CH3OH* dissociation to CH2OH* and H* on the Ru(0001) surface with 1.3 preadsorbed EtCp ligands per nm², periodic surface cell of 1.59 square nanometres by optB88-vdW//rev-vdW-DF2 (remark: the same calculation in rev-vdW-DF2 missed its lab check on clean surfaces' barriers; any barrier to entering the layer is left out) => E_TS relative to the gas-phase reactant 0.16 eV